Calculated properties

tetragonal (P42/nmc) ZrO2 with Al on 12.5% of the cation sites and compensating vacancies on 3.12% of the O sites, clamped to the polar phase's (001) plane at -2% biaxial strain, in its own lowest orientation, one quasi-random Zr28Al4O62 cell
functional: GGA-PBEsol
remark: not checked against measurements; the tetragonal cell is distorted, and is tetragonal only on average
pseudocubic short-axis length: 4.909 angstrom
bpc (apc ≤ bpc ≤ cpc): 5.106 angstrom
longest pseudocubic axis: 5.155 angstrom

reaction 5 Ti(N(CH3)2)4(g) + 9 SiH2I2(g) → Ti5Si3(s) + 6 SiHI3(g) + 20 CH3NCH2(g) + 16 H2(g)
functional: RPBE//rev-vdW-DF2
remark: this method missed its lab check, putting depositions too far uphill
electronic energy change of the reaction, ΔE: 21.89 eV
free energy of reaction, ΔGr, at 200 °C and a partial pressure of 1 bar for each gas: 0.41 eV
free energy of reaction, ΔGr, at 300 °C and a partial pressure of 1 bar for each gas: -3.33 eV
free energy of reaction, ΔGr, at 400 °C and a partial pressure of 1 bar for each gas: -7.11 eV

O vacancy with added H and F near the interface of monoclinic HfO2(001) on amorphous SiO2, 0.2 Å into the monoclinic HfO2 from interface 1
functional: HSE
remark: one site in one model; the defect moves or rebonds away from this site; includes a wider rearrangement of the stack; not checked against measurements
Eb (>0 bound, free-atom H and F reference), q = +2 conserved: 6.00 eV
binding energy (positive if bound) relative to a free H atom and a free F atom (Fermi level at the VBM of monoclinic HfO2): 6.00 eV
binding energy (positive if bound) relative to a free H atom and a free F atom (Fermi level at mid-gap of monoclinic HfO2): 6.00 eV

corundum-type gallium oxide, Er_Ga, with the pure elements as reservoirs
functional: HSE
remark: the guest's 4f shell is frozen; not checked against measurements
energy of defect formation with the Fermi level at the gap centre: -3.02 eV
defect charge state q (EF at midgap): 0.00 e
energy of formation for net charge 0 with the electron chemical potential at the VBM: -3.02 eV